We ran HSE06@PBE on GeSi5N8 in I-4 (-2% biaxial strain in the (110) plane) and found that its computed E<sub>gap</sub> is 5.20 eV.
We ran LDA on AsClCu<sub>2</sub> in P-6m2 and found that its N(E) within ~0.4 eV of E<sub>F</sub> is 0.280 states/eV per atom.
When CsF<sub>4</sub>Ni in P4/n is calculated with PBE+U, the total magnetic moment per atom is 0.17 μB per atom.
We ran WC on lithium bismuthide in P6<sub>3</sub>/mmc (+2.4% uniaxial strain along [11-20]) and found that its computed minimum direct band gap is 0.793 eV.
When Al<sub>3</sub>As<sub>2</sub>Ga<sub>3</sub>PSb<sub>3</sub> in P31c is calculated with PBE, the formation energy from the elements is -0.27 eV atom⁻¹.
We ran GW (G0W0@PBE) on Ga2PAs in Pmn21 (-2% biaxial strain in the (001) plane) and found that its computed minimum direct band gap is 1.902 eV. Measurements on GaP0.5As0.5 (alloy, F-43m) find a smallest direct gap of 2.04 eV (polycrystal, 1e+17 carriers per cm³, 300 K, electroreflectance).
When HgTe<sub>6</sub>Zn<sub>5</sub> in Cm is calculated with Stillinger-Weber (force field), the volume is 29.2 Å³ per atom.
We ran PBEsol on CdMg<sub>2</sub>O<sub>4</sub>Zn in P3m1 (+6.75% shear strain between [1-100] and [0001]) and found that its ΔE vs. the undeformed cell is 5.720 meV/atom and its shearing stress is 2.131 GPa.